Simulation summary

| compound | symmetry | functional | remark | top zone-centre optical mode [cm⁻¹] |
|---|---|---|---|---|
| orthorhombic Ag3 Hg3 P2 | Pmmm | SevenNet-0 (machine-learned potential) | without LO-TO splitting | 355 |